At the r²SCAN+rVV10 level, the Na-Sr-Pt compound NaSrPt2 in P-6m2 shows a net magnetization of 0.0 μB/atom.

At the optB86b-vdW, at 0 K, by one route level, ordered GeBr0.5Cl1.5 in P21/m shows a spontaneous electric polarisation (Ps) of 0.0 μC cm⁻².

According to DFT (r2SCAN), the titanium palladium antimonide Ti6PdSb in Pm-3 has a theoretical density of 6.38 g/cm^3, a decomposition energy ΔEd (compound minus competing phases) of 5 meV/atom, a cohesive energy of the solid of 4.73 eV/atom and a N(EF) of 0.76 per eV per atom.

According to DFT (r2SCAN), the sodium fluoride Na3F5 in P-3m1 has an enthalpy of formation of -2.2 eV/atom.

At the DFT (PBEsol) level, the niobium gallium carbide Nb2Ga7C in R-3m shows a theoretical density of 7.02 g/cm^3 and a N(EF) of 0.34 per eV per atom.

At the DFT (r2SCAN) level, the Ti-Tc compound Ti4Tc in Pmmn shows a theoretical bandgap of 0.0 eV.

According to DFT (r2SCAN), SrAc2O4 in I-42d has a static dielectric constant of 30.

According to r²SCAN+U, the lithium magnesium manganese oxide Li2MgMnO4 in C2/m has a net magnetization of 0.0 μB/atom.

At the DFT (PBEsol) level, MgNa2SiS4 in Pmn21 shows a V/N of 24 A^3/atom.

According to DFT (r2SCAN), the calcium lanthanum oxide CaLa2O4 in Fd-3m has an electronic dielectric constant of 3.62, a frequency of the softest optical mode at the Brillouin-zone center of 47 cm-1 and an ω_max(Γ) with LO–TO splitting of 516 cm-1.

According to r²SCAN+rVV10, the cesium gallium telluride CsGaTe2 in I-4m2 has a net magnetization of 0.0 μB/atom.

According to hybrid DFT (HSE06), the rubidium lead bismuth oxide Rb3Pb3BiO6 in R3 has a theoretical minimum vertical gap between the valence and conduction bands of 2.87 eV.